Simulation summary

- C6H3Br3O2 in #19: hybrid DFT (HSE06) calculated smallest direct gap 4.20 eV, calculated energy gap including spin-orbit interaction 4.19 eV
- C8H16CoO12 in #2: r2SCAN+U+rVV10 site-averaged Co spin moment (incl. induced contributions) 3 μ_B